Crystal & Space group & Case & Method & Result \\
\hline
C40 NbSi2 & No. 180 & temperature: 1600 & PET-MAD & thermal expansion anisotropy (α_max − α_min along the cell axes) from 300 K to 1600 K in MD with a universal potential 1.2 ppm/°C \\
Ba3V2O8 & R-3m & (0001) surface & r2SCAN & ionization potential (IP) 4.72 eV \\
Mg4Cd3Se2S5 & No. 119 & - & the study of doping limits (r2SCAN, against HSE06's band edges) & Fermi-level limit for hole doping, measured upward from the top of the valence band -0.15 eV; upper limit of the Fermi level under n-type doping, measured down from the CBM -0.31 eV; larger of the doping-limit offsets E_C − E_lim(n) and E_lim(p) − E_V -0.15 eV \\
Cd2Be3Se4S(010) surface & No. 1 & - & r2SCAN+rVV10 & E_surf 0.56 J m-2 \\